DFT results

With PET-OMat-S (machine-learned potential), we obtain for ordered Sn2.5Si0.5C [R3m] a softest optical mode frequency at q = 0 (negative if unstable) of 15.30 1/cm.

With PBEsol, we obtain for RaAuSeF [P4/nmm] a volume per atom of 22.5 Å3/atom.

Calculations on Pb2ZrTiO6 [Cm] (-4.5% biaxial strain parallel to (010), zero out-of-plane strain) with r2SCAN yield an E_strain of 56.99 meV per atom and an average in-plane stress (σxx + σyy)/2 (tensile > 0) of -16.53 GPa.

Calculations on HfZrSe2Te2 [Cm] ((100) biaxial strain, ε = +3%) with rVV10 yield a softest optical mode frequency at q = 0 (negative if unstable) of 53.26 1/cm.

With r2SCAN, we obtain for TiRu3C2N2 [I4/mmm] a density of states N(E) averaged over approximately EF ± 0.2 eV of 0.912 states/eV per atom.

With CHGNet 0.3.0 (machine-learned potential), we obtain for W8Hg [I4/mmm] (+2.4% uniaxial strain along [001]) a softest optical mode frequency at q = 0 (negative if unstable) of 52.37 1/cm.

Calculations on AlBN2 [P-4m2] (+2% biaxial strain parallel to (001), zero out-of-plane strain) with HSE06 yield a calculated Eg of 4.03 eV.

With r2SCAN, we obtain for SnN2 [Pa-3] a calculated Eg of 1.61 eV.

Calculations on laitakarite (Bi4Se3) (-4.5% uniaxial deformation along [1-100], cell otherwise fixed) with LDA yield a calculated Eg of 0.00 eV.

Calculations on CrCuTe4 [P2/m] with PET-OMat-S (machine-learned potential) yield a G_VRH of 17.17 GPa, a Young's modulus (Voigt–Reuss–Hill average) of 41.73 GPa, a Voigt-Reuss-Hill Poisson ratio ν_VRH of 0.215, a longitudinal sound velocity vl (polycrystalline) of 2.693 km s⁻¹, a polycrystalline shear wave velocity of 1.622 km s⁻¹ and a Debye temperature (elastic) of 179.0 K.

With HSE06, we obtain for SrB2Se4 [Cccm] (lattice fixed to that of SrB2S4) a calculated Eg of 2.23 eV.

Calculations on Cs2Al2SeS3 [Pm] with r2SCAN yield a heat of formation of -1.51 eV per atom.